First-principles data

| compound | space group | case | theory | remark | result |
|---|---|---|---|---|---|
| SnRuSe4 | No. 65 | cell parameters taken from PbRuSe4 | DFT-PBE | - | density of states N(E) averaged over approximately E_F ± 0.4 eV 0.954 states/eV per atom; maximum local spin moment 0.328 μ_B |
| InSc5N5Sb | No. 156 | - | DFT (LDA) | - | density of states N(E) averaged over approximately E_F ± 0.4 eV 0.187 states/eV per atom |
| HfTiV2O8 | P2 | - | RPBE | - | density of states N(E) averaged over approximately E_F ± 0.4 eV 0.382 states/eV per atom; spin polarisation near the Fermi level 99.48 %; maximum local spin moment 1.109 μ_B |
| InAgO | No. 67 | - | DFT-PBEsol | - | density of states N(E) averaged over approximately E_F ± 0.4 eV 0.128 states/eV per atom |
| LaC6 | P63/mmc | on the lattice of YbC6 | DFT-PBEsol | doubtful | density of states N(E) averaged over approximately E_F ± 0.4 eV 0.191 states/eV per atom |
| VNbO4 | P21 | - | DFT-PBEsol | - | density of states N(E) averaged over approximately E_F ± 0.4 eV 0.442 states/eV per atom; spin polarisation near the Fermi level 70.45 %; maximum local spin moment 1.295 μ_B |
| AgAu3O8 | No. 38 | - | TPSS | - | density of states N(E) averaged over approximately E_F ± 0.4 eV 0.282 states/eV per atom |
| AlB3As4 | Imm2 | at 4.5 GPa | DFT (LDA) | - | density of states N(E) averaged over approximately E_F ± 0.4 eV 0.152 states/eV per atom |
| HfTi7Si8 | No. 6 | - | rev-vdW-DF2 | - | density of states N(E) averaged over approximately E_F ± 0.4 eV 0.398 states/eV per atom |
| TaNbMo2Ir4Si4 | No. 6 | - | rSCAN | - | density of states N(E) averaged over approximately E_F ± 0.4 eV 0.400 states/eV per atom; spin polarisation near the Fermi level 2.88 %; maximum local spin moment 0.598 μ_B |
| vanadium nitride | No. 186 | cell parameters taken from MoN | DFT-PBEsol | - | density of states N(E) averaged over approximately E_F ± 0.4 eV 0.538 states/eV per atom |
| Pt5B4 | No. 194 | cell parameters taken from Rh5B4 | RPBE | - | density of states N(E) averaged over approximately E_F ± 0.4 eV 0.378 states/eV per atom |
| ScCo6AsP3 | No. 187 | - | DFT-PBEsol | - | density of states N(E) averaged over approximately E_F ± 0.4 eV 0.696 states/eV per atom |
| Mn5C2 | No. 15 | -3% (001) biaxial strain | DFT-PBE | - | density of states N(E) averaged over approximately E_F ± 0.4 eV 1.171 states/eV per atom |
| NbNi9Ga2 | No. 123 | +2% (001) biaxial strain | LAK | doubtful: the average over energy may be far from the value at the Fermi level itself, and can even change the other way | density of states N(E) averaged over approximately E_F ± 0.4 eV 0.527 states/eV per atom |
| K3Re2OBr10 | I4/mmm | - | LAK | - | density of states N(E) averaged over approximately E_F ± 0.4 eV 0.222 states/eV per atom; spin polarisation near the Fermi level -53.50 %; maximum local spin moment 1.359 μ_B |